Ge-doped, O-deficient polar orthorhombic Pca2_1 ZrO₂ with Ge on 6.25% of cation sites and uncompensated vacancies on 1.56% of O sites, stress-free, one quasi-random Zr30Ge2O63 cell, uniform polarization reversal through the tetragonal structure
functional: r2SCAN+rVV10
remark: this method missed its lab check; real films switch at far lower fields
theoretical intrinsic coercivity from the steepest slope of the polarization-reversal path, forward: 8.2 MV/cm
backward intrinsic coercive field (maximum-slope estimate from the switching path): 10.5 MV/cm

polar orthorhombic (Pca21) ZrO2 with Ge on 6.25% of the cation sites, with the dopants filling adjacent cation planes in turn, normal to the polar phase's b axis, stress-free, Zr30Ge2O64 cell, uniform polarization reversal through the tetragonal structure
functional: LDA
remark: the same calculation in r2SCAN+rVV10 missed its lab check; real films switch at far lower fields
theoretical intrinsic coercivity from the steepest slope of the polarization-reversal path, forward: 13.5 MV/cm
backward intrinsic coercive field (maximum-slope estimate from the switching path): 13.4 MV/cm

Pca2₁ HfO₂ with 6.25% Si on the cation sites, (001) film at -2% biaxial strain, one quasi-random Hf30Si2O64 cell, uniform polarization reversal with oxygen crossing the cation planes, through Pbcm
functional: PBEsol
remark: the same calculation in r2SCAN+rVV10 missed its lab check; real films switch at far lower fields
theoretical intrinsic coercivity from the steepest slope of the polarization-reversal path, forward: 20.1 MV/cm
backward intrinsic coercive field (maximum-slope estimate from the switching path): 19.2 MV/cm

ZrO₂:Zn (Pca2₁, 6.25% cation-site substitution, 3.12% of O sites vacant for charge balance), stress-free, one quasi-random Zr30Zn2O62 cell, uniform polarization reversal through the tetragonal structure
functional: r2SCAN+rVV10
remark: this method missed its lab check; real films switch at far lower fields
theoretical intrinsic coercivity from the steepest slope of the polarization-reversal path, forward: 5.4 MV/cm
backward intrinsic coercive field (maximum-slope estimate from the switching path): 7.0 MV/cm